Computed values

crystal & symmetry & case & functional & remark & ¹⁷O quadrupolar coupling constant CQ [MHz] & spin-up minus spin-down electron count in the atom's Voronoi cell [electrons] \\
\hline
alpha-quartz SiO2 & P3221 & Sn on Si's site next to a vacancy of O, charge +1, spin 1/2, about C1 symmetry, nucleus: O with 1 Si at 1.60 Å and 1 Sn at 1.94 Å, 1.94 Å from the atom with the most spin & r2SCAN on HSE06 geometries & this charge is never the stable one & -5.71 & 0.079 \\
m-hafnia & - & Au_i center, charge +2, spin 1/2, about Ci symmetry, nucleus: O with 3 Hf at 2.02 to 2.12 Å, 4.69 Å from the atom with the most spin, mean of 2 alike & r2SCAN on HSE06 geometries & this charge is never the stable one & -0.70 & 0.006 \\